Simulation summary

With PBEsol, we obtain for Ti diffusion along the (21-31) twin boundary in hcp Ru (remark: the same calculation in r2SCAN missed its lab check; may depend on the cell's width) a Ti interstitial(cy) migration barrier along [1̄21̄3̄] of 1.35 eV and a migration barrier of the Ti interstitial or interstitialcy (in the plane, perpendicular to [-12-1-3]) of 1.59 eV.